Computed values

Q: What does rev-vdW-DF2//r2SCAN+rVV10 give for the reaction HfCp(NMe2)3 → Hf(C5H5)(NMe2)2* + NMe2* (HfCp(NMe2)3 = (cyclopentadienyl)tris(dimethylamido)hafnium) at a full inhibitor layer of trimethylamine (bound by NMe3 → C3H8N* + ½ H2; 3.2 per nm²) on bare Ru(0001) surface (1.57 nm² supercell) (remark: not checked against measurements; a product has no bond to the surface, and might desorb; other bonds change too; the inhibitors move aside, over an unknown barrier)?
A: The reaction energy (from the separated reactants to the adsorbed products) is 1.02 eV.

Task: estimate the optB88-vdW//rev-vdW-DF2 result for the H-transfer step from adsorbed CH₂CH to the Mo(110) surface, CH₂CH* → CH₂C* + H* (remark: not checked against measurements).
Answer: reaction energy (each species adsorbed separately) -0.22 eV